Formula	Symmetry	System	Theory	Remark	Result
the gas-phase ligand exchange NbF5 + AlCl3 → NbClF4 + AlCl2F	-	-	PBE0-D3(BJ)//ωB97X-D3(BJ)	not checked against measurements	molar reaction enthalpy Δ$_{r}$H at T = 298 K 5.6 kJ mol⁻¹
gas-phase dissociative electron attachment e⁻ + SiCl3(Me-amd) → SiCl2(Me-amd)⁻ (rearranged) + Cl	-	Me-amd: N,N'-dimethylacetamidinato	B2GP-PLYP-D3(BJ)//ωB97X-D3(BJ)	not checked against measurements	reaction threshold energy from thermochemistry at 0 K 2.47 eV
zinc-blende InP	-	Re substituting for In, neutral	DFT-r2SCAN	-	distance between Re and its 4 nearest P neighbours 2.31 angstrom; Re–P bond-stretching force constant (4 nearest P neighbours) 10.4 eV/Å²
InGaZnO$_{4}$ quenched into the amorphous state at 270 K ps⁻¹	-	O atom (of a hydroxyl; neighbours Ga at 2.02 Å (which has 5 O), Zn at 2.07 Å (5 O), In at 2.23 Å (5 O); H at 0.974 Å; 0.97 Å from the defect) at interstitial H (charge +1; as a hydroxyl; nearest metals Zn at 2.6 Å, Ga at 2.7 Å, In at 2.7 Å, Zn at 2.7 Å and Zn at 2.8 Å), 1 eV broadening, energy scale calibrated to ZnO's measured peak	LAK with a full core hole on r2SCAN geometries	such values missed their lab check; a learned potential made the glass	rising-edge energy at 0.25 Mb in the O K-edge absorption spectrum 533.86 eV; centroid energy of the O K-edge absorption spectrum between 528 and 548 eV 539.64 eV; O K-edge NEXAFS peak position (1st of 3) 537.6 eV; energy of the 2nd of 3 peaks in the O K-edge XANES 539.5 eV; O K-edge XAS peak energy E$_{peak}$ (3rd of 3) 547.1 eV
antiparallel HfS$_{2}$-on-ZrS$_{2}$ bilayer along the AbC AcB → AbC BaC sliding path	-	sites lettered from the bottom, anions in capitals, strained to a common lattice	rev-vdW-DF2	not checked against measurements	cell parameter a 3.637 angstrom; change in the electrostatic potential offset (upper vacuum plateau minus lower) -95.7 mV; switchable 2D polarization (half the absolute change in out-of-plane dipole moment per unit area) 0.424 pC/m
CCHCHCCHC(a) → CCHCHC(a) + CHC(a) on the cobalt (0001) surface	-	-	rev-vdW-DF2	this method missed its lab check; the saddle has no imaginary mode on a rigid slab; the barrier may be too low, as DFT didn't follow the whole path	activation energy from the adsorbed reactant 0.97 eV
(110)-oriented silicon terminated with one hydrogen per topmost surface atom	-	reaction PH3 → PH2* + H* (opening one of the surface's Si-Si bonds), 1.25 nm² cell, gas at 10 Pa	transition-state theory on r2SCAN+rVV10	this method missed its lab check on sticking probabilities; the product can fall back, so it assumes a further step that takes 1 s	log10 of the site-normalised net rate (s⁻¹) at 150 °C, parallel reactions not considered -19.4; log10 of the site-normalised net rate (s⁻¹) at 250 °C, parallel reactions not considered -15.3; log10 of the site-normalised net rate (s⁻¹) at 350 °C, parallel reactions not considered -13.6; log10 of the site-normalised net rate (s⁻¹) at 450 °C, parallel reactions not considered -13.1
cubic Rh	Fm$\bar{3}$m, No. 225	interstitial O, most stable site, O next to 4 Rh	DFT-r2SCAN	-	O Bader charge -0.85 e; oxygen atomic volume V from Bader partitioning 7.2 Å^3
surface reaction PF$_{2}$* → PF* + F* on the Ni-terminated δ-Ni$_{2}$Si(100) surface (axes b < a < c)	-	-	harmonic transition-state theory on RPBE//rev-vdW-DF2	-	log10 of the forward rate constant in s⁻¹ at 200 °C 1.8; log10 of the forward rate constant in s⁻¹ at 300 °C 3.7; log10 of the forward rate constant in s⁻¹ at 400 °C 5.0; log10 of the backward rate constant in site⁻¹ s⁻¹ at 300 °C and unit coverages 2.3
gaseous SO(OH)2	-	name: sulfurous acid	binary-encounter-Bethe (BEB) theory on Hartree-Fock orbitals with an ωB97M-V threshold	not checked against measurements	energy of the electron-impact ionisation cross-section maximum 96 eV
Al(CH$_{2}$CHCH$_{2}$)(C$_{2}$H$_{5}$)(ads) on NiAl(110) with Al/Ni termination	-	-	rev-vdW-DF2	this method missed its lab check	reaction energy of formation from solid aluminum, gaseous CH$_{4}$ and gaseous H$_{2}$ 3.28 eV
TiN (100) (bare starting surface, added fluorine coverage 5.6 nm⁻²)	-	recoil ejection of TiF from the surface, kick along the outward normal to the group TiF as a whole, which has 5 Ti-N bonds to the surface and whose Ti lies 1.79 Å below the highest atom, 0.71 nm² cell at 0 K, one trajectory after a recoil of 8.993 eV	r2SCAN molecular dynamics	-	Δz of TiF at 10.15 fs 0.510 angstrom; Δz of TiF at 21.66 fs 1.04 angstrom; Δz of TiF at 34.67 fs 1.54 angstrom; Δz of TiF at 50.7 fs 2.03 angstrom; Δz of TiF at 70.35 fs 2.51 angstrom; Δz of TiF at 95.61 fs 3.05 angstrom
monoclinic HfO2	P21/c	Fe on Hf's site, charge -1, spin 5/2, about C1 symmetry, nucleus: O with 3 Hf at 2.11 to 2.23 Å and 1 Fe at 2.20 Å, 2.2 Å from the atom with the most spin	DD-PBE0 on HSE06 geometries	-	isotropic ¹⁷O hyperfine constant A$_{iso}$ -7.56 MHz; oxygen-17 anisotropic hyperfine constant b, defined by A∥ = a + 2b -2.60 MHz; e²qQ/h for ¹⁷O -0.88 MHz; site spin magnetisation (Voronoi-cell integration) 0.074 electrons
PCl3 adsorbed on hydroxylated monoclinic ZrO2(-111), with 4.5 bridging OH per nm²	-	coverage 0.75 per nm², intact	HSE06-D3//r2SCAN+rVV10	not checked against measurements; at best metastable, as a reacted form is lower in r2SCAN+rVV10	E$_{ads}$ (negative for stable adsorption) -0.96 eV
gas-phase reaction Sr(OEt)2 → Sr(OEt) + OEt	-	-	r2SCAN-D4//PBE0-D3(BJ)	not checked against measurements	bond dissociation enthalpy (BDE) at 298 K 358.2 kJ mol⁻¹
wurtzite GaN doped with 8.33% Gd on the cation sites	-	(0001) film at 0% biaxial strain, one quasi-random Ga44Gd4N48 cell	DFT-PBEsol	not checked against measurements	ε$_{⊥}$^S (static, E ⊥ c) 10.80; ε$_{∥}$(0) for E ∥ c at fixed strain 12.31
polar orthorhombic ZrO$_{2}$ with Ge substituting for 6.25% of the cations	-	(001) film at -1% biaxial strain, one quasi-random Zr30Ge2O64 cell, single domain, axis 1 the long one and 3 along the polarization as counted from fluorite	DFT-r2SCAN	not checked against measurements	C$_{44}$ 81 GPa; C$_{55}$ 66 GPa; C$_{66}$ 109 GPa
transition state in the aqueous oxidation of the Si-Si bond of SiH2(SiH3)-SiH3 (a cluster model of silicon) by Br2	-	3 further explicit waters, etchant at 1 mol/L, one-step oxidation; at this point: Si-Br forms, Si-O forms, Si-Si breaks and Br-Br breaks	B3LYP-D4/C-PCM	-	d(Si–Si) for the bond to the leaving group 2.452 angstrom; absolute value of the imaginary frequency 101 cm-1; forming Si–Br bond distance 3.143 angstrom; forming bond–leaving group bond angle 130 °
BH$_{2}$N(CH$_{3}$)$_{2}$(a) → N(CH$_{3}$)$_{2}$(a) + BH$_{2}$(a) on the molybdenum (110) surface	-	-	harmonic transition-state theory on r2SCAN+rVV10//rev-vdW-DF2	the same calculation in rev-vdW-DF2 missed its lab check on barriers	log10 of the forward rate constant in s⁻¹ at 200 °C 1.4; log10 of the forward rate constant in s⁻¹ at 300 °C 3.7; log10 of the forward rate constant in s⁻¹ at 400 °C 5.3; log10 of the backward rate constant in site⁻¹ s⁻¹ at 300 °C and unit coverages 4.2; log10 of the probability of reaction per surface impingement from the gas at 300 °C 0.0
rutile GeO$_{2}$	-	Si substituting for Ge, neutral, 1e20 defects/cm³	r2SCAN + T-matrix and Boltzmann transport	this method missed its lab check	κ$_{L}$ (⊥ c, 300 K) 41.9 W m-1 K-1; lattice thermal conductivity along the c axis at 300 K 65.0 W m-1 K-1
gaseous BCl2(NHtBu)	-	-	PBE0-D3(BJ)	-	central-atom-to-ligand B-Cl distance 1.772 angstrom; central-atom-to-ligand B-N distance 1.384 angstrom; intrinsic atomic orbital (IAO) charge of the central B atom 0.23 e; net Bader charge on the B center 2.13 e
vitreous Si$_{2}$N$_{2}$O	-	one H2O molecule, at one cell's bottleneck, centred 1.94 Å from the nearest atom of the undisturbed glass, closest contact H to O 1.62 Å, at the transition state	r2SCAN+rVV10	a learned potential made the glass; for the intact gas, which may also react with the glass; the gas reacts beyond the saddle	highest harmonic frequency of the guest (host atoms fixed) 3310 cm-1; 2nd highest harmonic frequency of the guest (host atoms fixed) 3140 cm-1; rigid-host harmonic frequency ω of guest mode 3 (in descending order of frequency) 1700 cm-1; 4th highest harmonic frequency of the guest (host atoms fixed) 1070 cm-1; 5th highest harmonic frequency of the guest (host atoms fixed) 820 cm-1; 6th highest harmonic frequency of the guest (host atoms fixed) 700 cm-1
R3c-LiNbO$_{3}$, 180° wall on (10$\bar{1}$0)	-	the X wall, at -3% biaxial strain across the polar axis	r2SCAN+rVV10	not checked against measurements; the cell's two walls differ	domain-wall energy 216.1 mJ/m²; activation energy per unit area for moving the entire domain wall one step 40.6 mJ/m²; zero-barrier field for rigid domain-wall motion at 0 K 6.9 MV/cm
splitting of a free NCl$_{2}$Br molecule into neutral NClBr and Cl fragments	-	-	PBE0-D3(BJ)//ωB97X-D3(BJ)	not checked against measurements	energy required to break the bond at T = 0 K 1.43 eV